At the DFT (r2SCAN) level, Ca1 O8 Ru2 Sr1 [P3̄m1] (remark: has imaginary modes) shows a maximum imaginary frequency in the phonon spectrum (given as negative) of -79 cm^-1 and a phonon cutoff frequency of 889 cm^-1.
At the DFT (r2SCAN) level, delafossite copper tantalum nitride (remark: has imaginary modes) shows a maximum imaginary frequency in the phonon spectrum (given as negative) of -77 cm^-1 and a phonon cutoff frequency of 802 cm^-1.